The (10$\bar{1}$0) IDB* in indium(III) nitride (No. 186) (with 2×10²⁰ free electrons per cm³) was studied in HSE06 on r2SCAN geometries (remark: not checked against measurements; the cell has little or no gap), where its fault energy equals 196 mJ/m².